* C (R-3m, No. 166), two-dimensional crystal, N = 2 layers: vdW-DF-cx work function 4.45 eV [measured: C (graphene): work function = 4.5 eV (monolayer, pristine, undoped)]